DFT results

- pair of neutral C and Ta atoms in vacuum, lowest electronic state found, classical scattering by the repulsive part of the potential, by centre-of-mass energy: scalar-relativistic LDA (remark: not checked against measurements) diffusion cross-section Q⁽¹⁾ at E = 100 eV 2.53 Å², diffusion cross-section Q⁽¹⁾ at E = 300 eV 1.55 Å², diffusion cross-section Q⁽¹⁾ at E = 1000 eV 0.778 Å², diffusion cross-section Q⁽¹⁾ at E = 3000 eV 0.365 Å²
- the asymmetric 25.9° tilt grain boundary about [111], (-9 16 -7)/(-1 1 0) in fcc Ir: r2SCAN maximum interstitial hole radius, hole centre to nearest atom centre 2.24 angstrom
- clean β-Si₃N₄(0001) surface, band of the N-C stretch of CH3 bonded to N (mixed with the C-C stretch of CH3 bonded to C; skeletal bend at Si bonded to four N; the lower in wavenumber of 2 such; one mode per cell) at the reacting site after the step Hf(NEtMe)4 → Hf(NEtMe)3* + NEtMe*, 1.5 nm² cell: r2SCAN+rVV10 (remark: such values missed their lab check in r2SCAN+rVV10; the product may have lower forms) harmonic normal-mode frequency 989 1/cm
- amorphous InGaZnO₄ with a low mass density of 5.53 g cm⁻³, Ga atom (neighbours O at 1.81, 1.83 and 1.88 Å; H at 1.65 Å; nearest metal Ga at 3.11 Å; 1.65 Å from the defect) at an O vacancy holding one H (charge +1; as H on metal; the missing O was bonded to 3 In and 1 Ga; nearest metals Ga at 1.9 Å, In at 2.2 Å, In at 2.4 Å, In at 2.6 Å and Zn at 3.3 Å): HSE06 on r2SCAN geometries (remark: such values missed their lab check; a learned potential made the glass; includes a lasting rearrangement of the glass) ⁷¹Ga QCC (C_Q) -15.5 MHz, EFG asymmetry parameter η 0.33